Calculated properties

Crystal	Space group	System	Functional	Result
Ba₄As	#87	-	PBEsol	lattice parameter a 10.72 Å; c lattice constant 4.135 Å
Si2N2O	Cmc21	Rh substituting for Si, 1 in 12	r2SCAN	lattice parameter a 9.021 Å; lattice constant b 5.511 Å; c lattice constant 4.872 Å; mean dopant–neighbour distance over the 4 closest atoms 1.936 Å; relative change in volume per atom 1.953 %
V₃Mo₈	#12	titanium substituting for vanadium (site 2 of 2), on 1 of 9 sublattice sites	r2SCAN	lattice parameter a 9.840 Å; lattice constant b 3.111 Å; c lattice constant 11.18 Å; mean dopant–neighbour distance over the 8 closest atoms 2.715 Å; relative change in volume per atom 0.488 %
Ca₂Zn₇In	#21	copper substituting for zinc (site 3 of 5), on 1 of 21 sublattice sites	r2SCAN	lattice parameter a 6.027 Å; lattice constant b 6.010 Å; c lattice constant 10.69 Å; mean dopant–neighbour distance over the 4 closest atoms 2.592 Å; relative change in volume per atom -0.557 %
CdZn₂SSe₂	#8	-	HSE06	lattice parameter a 13.50 Å; lattice constant b 4.045 Å; c lattice constant 5.767 Å; crystallographic density Dx 5.041 g cm⁻³; average nearest-neighbor distance ⟨dNN⟩ 2.429 Å; average bond length from Cd to its 4 closest atoms 2.615 Å
corundum-type V2O3	R-3c	Fe substituting for V, 1 in 16	r2SCAN	lattice parameter a 4.980 Å; c lattice constant 13.94 Å; mean dopant–neighbour distance over the 6 closest atoms 2.082 Å; relative change in volume per atom -0.263 %
YFeCo₃B	#191	oxygen substituting for boron, on 1 of 6 sublattice sites	r2SCAN	lattice parameter a 5.049 Å; c lattice constant 6.782 Å; mean dopant–neighbour distance over the 6 closest atoms 2.064 Å; relative change in volume per atom 0.491 %
LiNbO3-type zinc metastannate	#161	nickel substituting for tin, on 1 of 8 sublattice sites	r2SCAN	lattice parameter a 5.244 Å; c lattice constant 13.93 Å; mean dopant–neighbour distance over the 6 closest atoms 1.938 Å; relative change in volume per atom -2.180 %